We ran PBEsol on Nb8Re (space group I4/mmm) (remark: without LO-TO splitting) and found that its highest phonon wavenumber at q = 0 (without LO–TO splitting) is 219 cm⁻¹. When AlAuMnNi (space group Pmmm, orthorhombic) is calculated with LDA (remark: not the ground state), the magnetization M is 0.8 μB per atom. When YGa2 (space group I41/amd) is calculated with PET-OMat-S (machine-learned potential), the bulk modulus K is 71 GPa. When C3MoTa3W2 (space group P3m1, trigonal) is calculated with BEEF-vdW, the volume is 13 Å³/atom. We ran SevenNet-l3i5 (machine-learned potential) on Hf4C3 (space group R-3m) and found that its Voigt–Reuss–Hill shear modulus is 112.2 GPa, its E_VRH is 285.4 GPa, its elastic stiffness constant C11 is 396.9 GPa, its elastic stiffness constant C12 is 123.2 GPa, its elastic stiffness constant C13 is 123.2 GPa and its elastic stiffness constant C33 is 348.4 GPa. When As3GaIn2 (space group I4/mmm, tetragonal) is calculated with TM (remark: doubtful: it includes the strain energy of another functional's geometry), the formation energy from the elements is 0.0 eV atom⁻¹. We ran rev-vdW-DF2 on W2V2STe7 (space group P3m1) and found that its magnetization M is 0.1 μB per atom. When CGaHfZr (space group P3m1, trigonal) is calculated with HSE06, the near-Fermi-level density of states (DOS, window half-width ≈ 0.4 eV) is 0.259 states/eV per atom. When FeIn3Mg (space group Pm-3m, cubic) is calculated with r2SCAN (remark: not the ground state; doubtful), the formation energy from the elements is 0.4 eV atom⁻¹. We ran MACE-MPA-0 (machine-learned potential) on K2UO4 (potassium uranate) (space group Cmmm, orthorhombic) (remark: without LO-TO splitting) and found that its highest phonon wavenumber at q = 0 (without LO–TO splitting) is 659 cm⁻¹. When a sheet of As2Se3 is calculated with LDA, the ionisation energy is 5.3 eV. We ran B3PW91 on Ge4In3O14Y (space group R-3m, rhombohedral) and found that its computed minimum vertical band gap is 3.813 eV. When FeRuGa (space group P1) is calculated with HSE06 (remark: doubtful: it includes the strain energy of another functional's geometry), the formation energy from the elements is -0.1 eV atom⁻¹. When CuRu4Sb3Sr2 (space group P-4m2, tetragonal) is calculated with HSE06, the computed band gap is 0.0 eV. When AgBr6CuIr (space group R3, rhombohedral) (+1.2% biaxial strain parallel to (0001)) is calculated with PBEsol+DMFT, the computed band gap is 0.0 eV. When SeTeZr (space group P21/m, monoclinic) (external pressure of 2 GPa) is calculated with r2SCAN+D3(BJ), the near-Fermi-level density of states (DOS, window half-width ≈ 0.2 eV) is 0.141 states/eV per atom. When Al4As4InSb (space group R3m, rhombohedral) (-0.5% biaxial strain parallel to (0001)) is calculated with PBEsol, the electron effective mass is 0.08 mₑ. When GeSc2Te4 (space group I-4m2) is calculated with r2SCAN (remark: doubtful), the hole eff. mass (directional harmonic avg.) is 0.424 mₑ. When D019 Fe3Ga (space group P63/mmc, hexagonal) (uniaxially strained by +1% along [0001]) is calculated with PBEsol, the average transverse strain is -0.194 %. When Nb3O8Ti (space group P-3m1, trigonal) is calculated with LDA (remark: doubtful), the volume is 12 Å³/atom. We ran HSE06 on Cu2MnSnS4 (copper manganese tin sulfide) (space group Aem2, orthorhombic) (in the unit cell of Cu2HgSnS4) and found that its computed band gap is 0.0 eV. Experiment gives unstrained Cu2MnSnS4 (stannite, I-42m) a band gap of 1.59 eV (direct). When Mo2NbPtSe8 (space group P2/m, monoclinic) (external pressure of 2 GPa) is calculated with r2SCAN+rVV10, the volume is 21 Å³/atom. We ran PBEsol on Fe2MnNi2Pd (space group Pmmm, orthorhombic) and found that its near-Fermi-level density of states (DOS, window half-width ≈ 0.4 eV) is 0.965 states/eV per atom and its largest on-site spin moment is 2.902 μ_B. We ran HSE06 on Ca6SSe3Te2 (space group C2/m, monoclinic) and found that its computed minimum vertical band gap is 2.707 eV.